Simulation summary

* Co2SbAsS2 [No. 4]: HSE06 hybrid DFT ρ_calc 6.827 g/cc, average distance from each atom to its closest neighbor 2.306 angstrom, cell length a 5.687 angstrom, unit-cell parameter b 5.687 angstrom, unit-cell parameter c 5.696 angstrom, angle between the a and c axes of the conventional cell 90.64 degrees
* PtZnGe4N4 [No. 132]: MGGAC calculated minimum vertical band gap 2.094 eV
* LaCuAs2 [No. 166]: r2SCAN meta-GGA free-carrier plasma energy averaged over all directions 4.709 eV, basal-plane Drude plasma energy ħω_p 5.324 eV, Drude plasma energy ħω_p along the c axis 3.137 eV, (ρλ)_avg over directions 14.80 10⁻¹⁶ Ω m², product of resistivity and electron mean free path in the ab plane 11.80 10⁻¹⁶ Ω m², ρ0 × λ (∥ c) 30.02 10⁻¹⁶ Ω m²
* CdHgS2 [P3m1], 2 + 2 superlattice: GGA-PBEsol cell volume per atom 25 Å^3/atom
* TaIr2 [P2/m]: BEEF-vdW cell volume per atom 16 Å^3/atom
* MoN2F4 [No. 2], +1.6% uniaxial deformation along [100]: rVV10 cell volume per atom 16 Å^3/atom
* Al6PAs5 [P3m1], on the lattice of Ga6PAs5: HSE06 hybrid DFT calculated minimum vertical band gap 2.602 eV
* Hf2PdSi2 [No. 71]: PET-OMat-S (machine-learned potential) compression modulus 153 GPa